Calculated properties

## BaBe8As2P4 (space group Immm)
hybrid DFT (HSE06) results
theoretical band gap: 0.00 eV

## orthorhombic Al2TaO4N (space group Pnma, #62)
hybrid DFT (HSE06) results
theoretical band gap: 4.03 eV